First-principles data

## baddeleyite (ZrO2), V_Zr, charge -1, spin 1/2, about C1 symmetry, nucleus: Zr with 7 O at 2.04 to 2.39 Å, 3.34 Å from the atom with the most spin
r²SCAN on HSE06 geometries results
remark: the state is in doubt
e²qQ/h (⁹¹Zr): -42.5 MHz
atomic spin population (Voronoi partitioning): -0.002 electrons

## ordered Hf0.5Zr0.5O2 (#7), V_O, polar orthorhombic phase, Hf and Zr in alternate (001) planes, charge +1, spin 1/2, on the O site with 1 Hf and 2 Zr at a mean 2.11 Å, about C1 symmetry, nucleus: Zr with 6 O at 2.01 to 2.25 Å, 3.94 Å from the atom with the most spin
PBEsol on HSE06 geometries results
e²qQ/h (⁹¹Zr): -39.3 MHz
atomic spin population (Voronoi partitioning): 0.151 electrons